Calculated properties

Compound & Space group & Case & Method & Result & expt. \\
\hline
CoTaSc2 & Imm2 & +1% biaxial strain parallel to (010) & r²SCAN+rVV10 & D(E) averaged from about 0.2 eV below to about 0.2 eV above E_F 0.705 states/eV per atom; average v_F 3.128 10⁵ m/s; ΔE vs. the undeformed cell 2.594 meV atom⁻¹; average in-plane stress (tensile positive) 2.399 GPa & - \\
Mg4IrPtAl2 & P-6m2 & at 2 GPa & r2SCAN & D(E) averaged from about 0.2 eV below to about 0.2 eV above E_F 0.422 states/eV per atom & - \\
manganese aluminum & P4/mmm & uniaxial [001] strain of -0.75% & PBEsol+SOC & D(E) averaged from about 0.2 eV below to about 0.2 eV above E_F 0.544 states/eV per atom; largest local spin magnetic moment μ_spin 2.257 μB; maximum on-site orbital magnetic moment (absolute value) 0.030 μB & unstrained MnAl (τ, P4/mmm): ordered moment 1.94 μB (for Mn) \\
SrNbPO2 & P4/mmm & - & LAK & D(E) averaged from about 0.2 eV below to about 0.2 eV above E_F 0.058 states/eV per atom & - \\
carbon disulfide & P-3m1 & - & TM & D(E) averaged from about 0.2 eV below to about 0.2 eV above E_F 0.370 states/eV per atom; average v_F 7.275 10⁵ m/s & - \\
Ti2Cr2N3 & I4/mmm & +2.25% shear strain between [110] and [001] & PBEsol & D(E) averaged from about 0.2 eV below to about 0.2 eV above E_F 0.582 states/eV per atom; ΔE vs. the undeformed cell 2.054 meV atom⁻¹; shear stress τ 3.120 GPa & - \\
SrZn4Ge3 & P4/mmm & - & r²SCAN+D3(BJ) & D(E) averaged from about 0.2 eV below to about 0.2 eV above E_F 0.199 states/eV per atom & - \\
AlPt2Pd2 & I4/mmm & lattice parameters set to Pd2Au2Al values & SCAN+rVV10 & D(E) averaged from about 0.2 eV below to about 0.2 eV above E_F 1.034 states/eV per atom & - \\
CuLaGe & P-6m2 & - & vdW-DF3-opt1 & D(E) averaged from about 0.2 eV below to about 0.2 eV above E_F 0.631 states/eV per atom; average v_F 2.724 10⁵ m/s & - \\
Ga3B2P2Sb3 & I-4m2 & - & r2SCAN & D(E) averaged from about 0.2 eV below to about 0.2 eV above E_F 0.063 states/eV per atom & - \\
Ga4Cu3PdBa2 & P-4m2 & - & r2SCAN & D(E) averaged from about 0.2 eV below to about 0.2 eV above E_F 0.454 states/eV per atom & - \\
Ir2MoIn & P4/mmm & - & TM & D(E) averaged from about 0.2 eV below to about 0.2 eV above E_F 0.486 states/eV per atom; average v_F 6.274 10⁵ m/s & - \\
manganese distannide & I4/mcm & uniaxially strained by +2.4% along [001], zero transverse strain & PBEsol & D(E) averaged from about 0.2 eV below to about 0.2 eV above E_F 0.572 states/eV per atom; spin polarization near the Fermi level -29.96 %; largest local spin magnetic moment μ_spin 2.307 μB; MCA energy (positive for easy-axis anisotropy) -0.156 meV atom⁻¹; uniaxial magnetocrystalline anisotropy constant K_u (positive for easy axis) -1.304 MJ/m³; orbital magnetic moment μ_L of the most magnetic species 0.036 μB & unstrained MnSn2 (I4/mcm): ordered moment 2.33 μB (for Mn) \\
IrSr6O & P-31m & uniaxial [0001] strain of -0.8% & vdW-DF3-opt2 & D(E) averaged from about 0.2 eV below to about 0.2 eV above E_F 0.662 states/eV per atom & - \\
Au3W & P6_3/mmc & - & WC & D(E) averaged from about 0.2 eV below to about 0.2 eV above E_F 0.893 states/eV per atom & - \\
IrLaSiP & P4/nmm & - & r2SCAN & D(E) averaged from about 0.2 eV below to about 0.2 eV above E_F 0.329 states/eV per atom; G_VRH 68.62 GPa; modulus of elasticity (Hill average) 171.7 GPa; elastic tensor component C11 237.9 GPa; elastic tensor component C12 109.1 GPa; elastic tensor component C13 46.56 GPa & - \\